When Sc$_{3}$InN$_{4}$ (Pm$\bar{3}$m, no. 221) is calculated with DFT (r2SCAN), the cell volume per atom is 11.8 Å³/atom.

When CoNi$_{2}$Cu (P2/m, no. 10) (biaxially strained by -1.2% in the (010) plane) is calculated with DFT (PBEsol), the magnetization M is 0.70 μ_B/atom.

When Ga5P3As2 (R3m) (-1.5% uniaxial strain along [1-100]) is calculated with DFT (PBE), the a-axis length is 3.920 Å, the lattice constant c is 48.61 Å, the ρ$_{calc}$ is 4.510 g/cm^3, the mean NN distance is 2.401 Å, the shortest bond length from P to its first coordination sphere is 2.382 Å and the longest center-to-vertex distance in the P coordination polyhedron is 2.408 Å.

We ran DFT (LDA) on Nb$_{3}$WMo$_{3}$ (R3m, no. 160) (biaxially strained by +2% in the (0001) plane) and found that its near-Fermi-level density of states (DOS, window half-width ≈ 0.2 eV) is 0.818 states/eV per atom.

When Sn2GeSi (P-4m2) is calculated with r2SCAN+rVV10 (remark: doubtful: the gap is so narrow that the bands may be inverted), the electron band mass is 0.11 mₑ.

When Pt$_{3}$Ni$_{3}$GeSi$_{2}$ (I$\bar{4}$m2, no. 119) (biaxially strained by +1.5% in the (001) plane) is calculated with DFT (PBEsol), the a-axis length is 3.833 Å, the lattice constant c is 17.56 Å, the ρ$_{calc}$ is 11.46 g/cm^3, the mean NN distance is 2.384 Å, the shortest bond length from Si to its first coordination sphere is 2.359 Å and the longest center-to-vertex distance in the Si coordination polyhedron is 2.394 Å.

We ran AM05 on SrMgSe$_{2}$ (P4/mmm, no. 123) and found that its calculated band gap E$_{g}$ is 0.91 eV.

We ran DFT (PBEsol) on Ni$_{3}$Al$_{4}$ (C2/m, no. 12) and found that its heat of formation is -0.51 eV per atom.

When NbTiO$_{4}$ (Pmn2$_{1}$, no. 31) is calculated with DFT (r2SCAN) (remark: doubtful), the near-Fermi-level density of states (DOS, window half-width ≈ 0.4 eV) is 0.408 states/eV per atom.

When a 2D sheet of Ge$_{2}$PtS$_{3}$Se$_{3}$ (+1% in-plane biaxial strain) is calculated with HSE06@PBE, the calculated minimum direct band gap is 1.317 eV.

We ran TPSS on NaAlSTe (Pmm2, no. 25) and found that its calculated minimum direct band gap is 0.771 eV.

We ran MACE-MPA-0 (machine-learned potential) on a 2D sheet of GeBi$_{2}$S$_{2}$Te$_{2}$ (+1.5% in-plane biaxial strain) and found that its E(ε) − E(0) is 2.647 meV per atom and its average in-plane stress σ$_{2D}$ (+ tensile, − compressive) is 1.262 N/m.